Crystal, Case, Functional, Remark, Result
pristine (010) facet of Pnma NiSi (smallest lattice constant b), "Cl atom (bonded to Ta, and to Si of the surface) of intact adsorbed TaCl5, coverage 0.89 per nm²", RPBE ΔSCF on r2SCAN+rVV10 geometries, "its lab check passed, but had no case like this; the thin slab distorts; the surface is metastable, as it has a lower form; at best metastable, as a reacted form is lower", "core-level Cl 2p3/2 binding energy (from the Fermi level, calibrated to one measured line) 199.39 eV"
pristine Ru(0001), "Cl atom (in Cl3W; bonded to W, and to Ru of the surface) of the adsorbed product of the step WCl4* → WCl3* + Cl* (earlier: WCl5 dissociates at its bond to Cl), coverage 0.99 per nm²", r2SCAN ΔSCF on r2SCAN+rVV10 geometries, "its lab check passed, but had no case like this; the product may have lower forms", "core-level Cl 2p3/2 binding energy (from the Fermi level, calibrated to one measured line) 198.95 eV"
clean Si(100)-p(2×2) with buckled dimers, "Cl atom (in Cl2OW; bonded to W; one of 2 alike) of reacted WOCl4 (split into Cl2OW (on Si) and 2 × Cl (on Si)), coverage 0.85 per nm²", PBEsol ΔSCF on r2SCAN+rVV10 geometries, "its lab check passed, but had no case like this; other products may be lower; less sure, as electrons probably drifted into a level that the hole pulls down", "core-level Cl 2p3/2 binding energy (from the vacuum level of the adsorbate-free surface, calibrated to one measured line) 204.45 eV"
pristine Rh(111), "Cl atom (bonded to Hf, and to Rh of the surface; one of 3 alike) of intact adsorbed HfCl4, coverage 1.01 per nm²", r2SCAN ΔSCF on r2SCAN+rVV10 geometries, "its lab check passed, but had no case like this", "core-level Cl 2p3/2 binding energy (from the Fermi level, calibrated to one measured line) 198.36 eV"
"chlorinated rutile TiO2(110), with 2.6 terminal Cl and 2.6 bridging Cl per nm²", surface Cl atom (bonded to Ti; level with the surface's top heavy atom; one of 3 alike), HSE06 ΔSCF on r2SCAN+rVV10 geometries, "its lab check passed, but had no case like this", "core-level Cl 2p3/2 binding energy (from the vacuum level, calibrated to one measured line) 204.22 eV"
adsorbate-free CoSi₂(111) cut to expose an intact Si-Co-Si sandwich layer, "Cl atom (in Cl3Ta; bonded to Ta, and to Co and Si of the surface) of reacted TaCl5 (split into Cl3Ta (on Co and Si), Cl (on Si) and Cl (on Co and Si)), coverage 0.91 per nm²", PBEsol ΔSCF on r2SCAN+rVV10 geometries, "its lab check passed, but had no case like this; other products may be lower", "core-level Cl 2p3/2 binding energy (from the Fermi level, calibrated to one measured line) 199.45 eV"
β-Si3N4(0001) with 6.0 NH2 and 6.0 NH per nm², "Cl atom (in BClH2N; bonded to B) of the adsorbed product of the step N-BCl2* + NH3 → N-BCl(NH2)* + HCl (earlier: BCl3 binds at N-H and loses Cl as HCl), coverage 0.67 per nm²", HSE06 ΔSCF on r2SCAN+rVV10 geometries, "its lab check passed, but had no case like this; the product may have lower forms", "core-level Cl 2p3/2 binding energy (from the vacuum level of the adsorbate-free surface, calibrated to one measured line) 203.64 eV"
hydroxylated (1̄11) surface of monoclinic HfO₂ with 2.3 terminal and 2.3 bridging OH groups per nm², "Cl atom (bonded to Ta, and to Hf of the surface; Cl-Ta 2.48 Å, Cl-surface Hf 2.62 Å) of intact adsorbed TaCl5, coverage 0.76 per nm²", HSE06 ΔSCF on r2SCAN+rVV10 geometries, "its lab check passed, but had no case like this; a bond of the surface opens", "core-level Cl 2p3/2 binding energy (from the vacuum level of the adsorbate-free surface, calibrated to one measured line) 204.28 eV"
"SiO₂(101) (α-cristobalite, 4.9 Cl nm⁻²)", surface Cl atom (bonded to Si; level with the surface's top heavy atom; one of 4 alike), r2SCAN ΔSCF on r2SCAN+rVV10 geometries, "its lab check passed, but had no case like this", "core-level Cl 2p3/2 binding energy (from the vacuum level, calibrated to one measured line) 205.94 eV"
pristine Mo(110), "Cl atom (in Cl3W; bonded to W, and to 2 Mo of the surface; Cl-W 2.68 Å, Cl-surface Mo 2.60 to 2.68 Å) of the adsorbed product of the step WCl4* → WCl3* + Cl* (earlier: WCl5 dissociates at its bond to Cl), coverage 0.89 per nm²", r2SCAN ΔSCF on r2SCAN+rVV10 geometries, "its lab check passed, but had no case like this; the product may have lower forms", "core-level Cl 2p3/2 binding energy (from the Fermi level, calibrated to one measured line) 198.89 eV"
pristine Ir(111), "Cl atom (in Cl3OW; bonded to W, and to Ir of the surface; Cl-W 2.37 Å, Cl-surface Ir 2.45 Å) of reacted WOCl4 (split into Cl3OW (on Ir) and Cl (on Ir)), coverage 0.98 per nm²", RPBE ΔSCF on r2SCAN+rVV10 geometries, "its lab check passed, but had no case like this; other products may be lower", "core-level Cl 2p3/2 binding energy (from the Fermi level, calibrated to one measured line) 198.90 eV"
amorphous InGaZnO₄ surface with OH at an areal density of 6.9 nm⁻², "Cl atom (bonded to Si) of intact adsorbed SiH2Cl2, coverage 0.86 per nm²", PBEsol ΔSCF on r2SCAN+rVV10 geometries, "its lab check passed, but had no case like this; one small patch, and a learned potential made the glass; the surface is metastable, as it has a lower form; at best metastable, as a reacted form is lower", "core-level Cl 2p3/2 binding energy (from the vacuum level of the adsorbate-free surface, calibrated to one measured line) 204.37 eV"
pristine Cu(111), "Cl atom (bonded to 3 Cu of the surface; one of 2 alike) of the adsorbed product of the step MoO2Cl* → MoO2* + Cl* (earlier: MoO2Cl2 dissociates at its bond to Cl), coverage 1.14 per nm²", r2SCAN ΔSCF on r2SCAN+rVV10 geometries, "its lab check passed, but had no case like this; the product may have lower forms", "core-level Cl 2p3/2 binding energy (from the Fermi level, calibrated to one measured line) 198.28 eV"
AlN (101̄0) face with all top aluminum sites singly occupied by OH and all top nitrogen sites singly occupied by hydrogen, "Cl atom (bonded to Hf; one of 4 alike) of intact adsorbed HfCl4, coverage 1.08 per nm²", PBEsol ΔSCF on r2SCAN+rVV10 geometries, "its lab check passed, but had no case like this; the surface is metastable, as it has a lower form", "core-level Cl 2p3/2 binding energy (from the vacuum level of the adsorbate-free surface, calibrated to one measured line) 203.19 eV"
"TiN(111), with a full layer of O in the places of the next N, and H on one O in three", "Cl atom (bonded to Al; accepting an H bond from O) of intact adsorbed AlMe2Cl, coverage 1.08 per nm²", r2SCAN ΔSCF on r2SCAN+rVV10 geometries, "its lab check passed, but had no case like this; an idealized termination; the hole is probably overscreened in this small cell", "core-level Cl 2p3/2 binding energy (from the Fermi level, calibrated to one measured line) 199.11 eV"
clean β-Ga₂O₃(010) surface, "Cl atom (in ClMoO2; bonded to Mo, and to Ga of the surface) of the adsorbed product of the step MoO2Cl2 → MoO2Cl* + Cl*, coverage 0.73 per nm²", HSE06 ΔSCF on r2SCAN+rVV10 geometries, "its lab check passed, but had no case like this; the surface is metastable, as it has a lower form; the product may have lower forms", "core-level Cl 2p3/2 binding energy (from the vacuum level of the adsorbate-free surface, calibrated to one measured line) 205.18 eV"
clean RuAl(110) slab, "Cl atom (bonded to Al and 2 Ru of the surface) of reacted HfCl4 (split into Cl3Hf (on Al and Ru) and Cl (on Al and Ru)), coverage 1.00 per nm²", r2SCAN ΔSCF on r2SCAN+rVV10 geometries, "its lab check passed, but had no case like this; other products may be lower", "core-level Cl 2p3/2 binding energy (from the Fermi level, calibrated to one measured line) 198.84 eV"
bixbyite Y₂O₃ exposing an adsorbate-free (111) plane, "Cl atom (bonded to 3 Y of the surface) of reacted MoO2Cl2 (split into ClMoO2 (on O and Y) and Cl (on Y)), coverage 0.52 per nm²", PBEsol ΔSCF on r2SCAN+rVV10 geometries, "its lab check passed, but had no case like this; other products may be lower", "core-level Cl 2p3/2 binding energy (from the vacuum level of the adsorbate-free surface, calibrated to one measured line) 203.23 eV"
pristine W(110), "Cl atom (bonded to 3 W of the surface; one of 4 alike) of the adsorbed product of the step MoCl3* → MoCl2* + Cl* (earlier: MoCl5 dissociates at its bond to Cl, then the fragment gives Cl to the face), coverage 0.88 per nm²", r2SCAN ΔSCF on r2SCAN+rVV10 geometries, "its lab check passed, but had no case like this; one Cl had left the Mo atom beforehand, which the equation doesn't show; the product may have lower forms", "core-level Cl 2p3/2 binding energy (from the Fermi level, calibrated to one measured line) 199.46 eV"
clean Ge(100)-p(2×2) with buckled dimers, "Cl atom (in BCl2; bonded to B; one of 2 alike) of reacted BCl3 (split into BCl2 (on Ge) and Cl (on Ge)), coverage 0.78 per nm²", r2SCAN ΔSCF on r2SCAN+rVV10 geometries, "its lab check passed, but had no case like this; other products may be lower; less sure, as electrons probably drifted into a level that the hole pulls down", "core-level Cl 2p3/2 binding energy (from the vacuum level of the adsorbate-free surface, calibrated to one measured line) 204.76 eV"
clean NiAl(110) slab, "Cl atom (bonded to Si; one of 2 alike) of intact adsorbed SiCl2, coverage 1.08 per nm²", r2SCAN ΔSCF on r2SCAN+rVV10 geometries, "its lab check passed, but had no case like this", "core-level Cl 2p3/2 binding energy (from the Fermi level, calibrated to one measured line) 198.90 eV"
amorphous Al₂O₃ with 7.2 F atoms/nm², "Cl atom (bonded to Ta; Cl-Ta 2.26 Å; one of 2 alike) of intact adsorbed TaCl5, coverage 0.90 per nm²", r2SCAN ΔSCF on r2SCAN+rVV10 geometries, "its lab check passed, but had no case like this; one small patch, and a learned potential made the glass; the surface is metastable, as it has a lower form; a bond of the surface opens", "core-level Cl 2p3/2 binding energy (from the vacuum level of the adsorbate-free surface, calibrated to one measured line) 205.62 eV"
pristine Ta(110), "Cl atom (bonded to 3 Ta of the surface; Cl-surface Ta 2.52 to 2.72 Å) of reacted AlCl3 (split into Al (on Ta) and 3 × Cl (on Ta)), coverage 0.81 per nm²", r2SCAN ΔSCF on r2SCAN+rVV10 geometries, "its lab check passed, but had no case like this; other products may be lower", "core-level Cl 2p3/2 binding energy (from the Fermi level, calibrated to one measured line) 199.92 eV"
Si₀.₅Ge₀.₅(100)-2×1 with 1 ML of H (one on every dimer atom), "Cl atom (in ClOS; bonded to S) of reacted SOCl2 (split into ClOS (on Si) and Cl (on Ge)), coverage 0.82 per nm²", r2SCAN ΔSCF on r2SCAN+rVV10 geometries, "its lab check passed, but had no case like this; one random arrangement of the alloy; other products may be lower; less sure, as electrons probably drifted into a level that the hole pulls down", "core-level Cl 2p3/2 binding energy (from the vacuum level of the adsorbate-free surface, calibrated to one measured line) 204.28 eV"